Simulation summary

At the PBEsol level, the (111̄) surface plane of GaIn₈Ag₃ in C2 shows a surface energy σ of 0.6 J/m².

According to r2SCAN, Zr2SnO2 in I4/mmm has a calculated energy gap of 0.0 eV.

At the Boltzmann equation in r2SCAN level, Ga₂ZnGeN₄ in Pmc2₁ shows a relative coherence contribution to the lattice thermal conductivity at 300 K (BTE, r2SCAN) of 0.81 %, a ratio of maximum to minimum directional lattice thermal conductivity at 300 K from the Boltzmann transport equation with the r2SCAN functional of 1.01, a lowest directional κ_L at 300 K (r2SCAN) of 72.7 W/mK, an average frequency-normalised phonon linewidth at 300 K (Boltzmann transport, r2SCAN) of 0.42 % and an average κ_L at 300 K (BTE, r2SCAN) of 72.97 W/mK.

At the r2SCAN+rVV10 level, Cs4Te2Se3S in Pm shows a volumetric mass density of 4.79 g/cm^3, an energy above the convex hull of competing phases of 24 meV/atom and a cohesive energy per atom of 2.95 eV/atom.